The W–F complex (WHf–FO) in HfZrO<sub>4</sub> (space group #7) (polar orthorhombic phase, Hf and Zr in alternate (001) planes, charge -1, spin 1, on the O site with 2 Hf and 1 Zr at a mean 2.11 Å, about C1 symmetry, nucleus: W with 5 O at 2.05 to 2.25 Å, 1 F at 2.32 Å and 1 Zr at 2.81 Å, part of the defect and with the most spin) was studied in DD-PBE0 on HSE06 geometries (remark: transition-metal guests' couplings missed their lab check; much of the isotropic part may be the PAW potential's error; the PAW potential made test molecules' isotropic parts too large; the orbital term is left out, and may be large; the isotropic part lacks core polarization), where its A<sub>iso</sub>(¹⁸³W) equals -165 MHz.
Interstitial W in zinc-blende GaAs (space group F-43m) (charge +2, spin 1, about C3v symmetry, nucleus: W with 4 Ga at 2.56 to 2.69 Å and 6 As at 2.78 to 2.85 Å, part of the defect and with the most spin) was studied in PBEsol on HSE06 geometries (remark: transition-metal guests' couplings missed their lab check; much of the isotropic part may be the PAW potential's error; the PAW potential made test molecules' isotropic parts too large; the orbital term is left out, and may be large; the isotropic part lacks core polarization), where its A<sub>iso</sub>(¹⁸³W) equals -34.3 MHz.
Within DD-PBE0 on HSE06 geometries, the W–Sn complex (WHf–SnHf) in monoclinic HfO<sub>2</sub> (charge 0, spin 1, about C1 symmetry, nucleus: W with 7 O at 2.02 to 2.19 Å, part of the defect and with the most spin) (remark: transition-metal guests' couplings missed their lab check; much of the isotropic part may be the PAW potential's error; the PAW potential made test molecules' isotropic parts too large; the orbital term is left out, and may be large; the isotropic part lacks core polarization) is found to have an A<sub>iso</sub>(¹⁸³W) of -195 MHz.